Simulation summary

NaIO2Cl2 [Cmcm] by GGA-PBEsol => formation energy -0.85 eV/atom
ordered Ge<sub>1.5</sub>Si<sub>1.5</sub>N<sub>4</sub> [Cc], +2% equibiaxial strain in (100) by PBE+D3 => calculated lowest direct bandgap 3.018 eV
ordered AlP<sub>0.5</sub>As<sub>0.5</sub> [P-4m2], under +3.6% shear between [100] and [001] by GGA-PBEsol => lowest Γ-point phonon frequency excluding acoustic modes (imaginary reported as negative) 113.4 cm⁻¹
ZrWS8 [P422] by GGA-PBE => calculated band gap 0.00 eV
intermetallic MnFe<sub>2</sub>Pd<sub>4</sub>Pt<sub>5</sub> [Pmm2], +2% [010] uniaxial strain by r²SCAN => DOS near E<sub>F</sub> (about ±0.4 eV) 0.662 states/eV per atom, spin polarization near the Fermi level -20.41 %, maximum atom-resolved spin moment 4.034 μ_B
LaIn<sub>2</sub>N<sub>3</sub> (lanthanum indium nitride) [P-3m1], P-3m1 site ordering, fraction of unlike pairs = 17% by PBE+D4 (remark: doubtful: it includes the strain energy of another functional's geometry) => total energy with respect to the P-3m1 configuration with 33% unlike-atom pairs 31.15 meV per atom
Sr<sub>2</sub>ZrSnO<sub>6</sub> (strontium zirconium tin oxide) [I4/m], +1% equibiaxial strain in (110) by rigid-ion Morse (force field) => V/N 14.0 A^3/atom
MnZnSb<sub>2</sub>O<sub>7</sub> [C2], -1.6% [010] uniaxial strain by r²SCAN => magnetization M 0.45 μ_B/atom
theta-TaN, +2.4% [0001] uniaxial strain by GGA-PBE (remark: without LO-TO splitting) => maximum zone-center phonon frequency (no LO-TO splitting) 490 cm⁻¹
ordered Si<sub>0.625</sub>Ge<sub>0.375</sub> [P-43m], -1.2% equibiaxial strain in (111) by MACE-MPA-0 (machine-learned potential) => V/N 21.0 A^3/atom
NiClI, ultrathin sheet by vdW-DF2 (remark: doubtful) => ionization energy 6.61 eV
GeSi<sub>4</sub>C<sub>4</sub>Sn [P3m1], at a pressure of 6 GPa by GGA-PBE => DOS near E<sub>F</sub> (about ±0.2 eV) 0.188 states/eV per atom
ZrSiC<sub>2</sub> [R3m], +3% equibiaxial strain in (0001) by PBE0 => calculated band gap 2.61 eV
NiAs-type MgTe [P63/mmc], -1% biaxial strain in the (10-10) plane by HSE06@PBE => calculated band gap 1.45 eV [lab value: unstrained MgTe (phase not stated): band gap 3.5 eV (approximate value)]
Li3Pb [Fm-3m] by GGA-PBEsol (remark: without LO-TO splitting) => maximum zone-center phonon frequency (no LO-TO splitting) 345 cm⁻¹
Cr<sub>2</sub>GeO<sub>4</sub>F<sub>2</sub> [Pnma] by CHGNet 0.3.0 (machine-learned potential) (remark: not the ground state) => G<sub>Hill</sub> 37.46 GPa, Hill Young's modulus E<sub>H</sub> 97.14 GPa, Voigt-Reuss-Hill Poisson ratio ν<sub>VRH</sub> 0.296, longitudinal wave velocity of the polycrystalline aggregate 5.419 km s⁻¹, isotropic aggregate V<sub>S</sub> 2.915 km s⁻¹, elastic-constant Debye temperature T<sub>D</sub> 427.3 K
intermetallic Co<sub>3</sub>Ag [Pmmm], -3% equibiaxial strain in (001) by GGA-PBE => magnetization M 1.23 μ_B/atom
cristobalite-type BPO<sub>4</sub> [I-4], +1.6% equibiaxial strain in (001) by PBEsol+D3(BJ) => energy relative to the unstrained structure 1.113 meV per atom, ⟨σ<sub>∥</sub>⟩ (tension positive) 1.265 GPa
Pb3SeTe2 [C2/m] by HSEsol => calculated lowest direct bandgap 0.983 eV
ordered CdSe<sub>0.75</sub>S<sub>0.25</sub> [P-43m] by PBE+D3(BJ)+U => calculated band gap 0.67 eV
SnSi7 [P21/m], -0.8% uniaxial strain along [001] by DFT-LDA => lattice constant a 6.839 angstrom, b-axis length 3.865 angstrom, unit-cell edge length c 12.96 angstrom, theoretical density 3.101 g/cm3, mean nearest-neighbour (NN) spacing 2.363 angstrom, minimum distance from Sn to its nearest neighbors 2.481 angstrom
In<sub>6</sub>P<sub>5</sub>As [P3m1] by GFN1-xTB (tight binding) => lowest Γ-point phonon frequency excluding acoustic modes (imaginary reported as negative) 25.58 cm⁻¹
ordered Ga<sub>0.5</sub>Al<sub>0.5</sub>N [P3m1] by GW (G₀W₀@PBE) => calculated lowest direct bandgap 4.530 eV
CoAgSnSb (cobalt silver tin antimonide) [Pmn2<sub>1</sub>] by GGA-PBE => formation energy 0.13 eV/atom